Calculated properties

[DD-PBE0 on HSE06 geometries] rutile TiO₂, Pd-on-Ti substitution (Pd_Ti), charge -2, spin 1, about D2h symmetry, nucleus: Ti with 6 O at 1.86 to 2.01 Å, 2.93 Å from the atom with the most spin, mean of 2 alike (remark: not checked against measurements): ⁴⁷Ti quadrupolar coupling constant = 26.0 MHz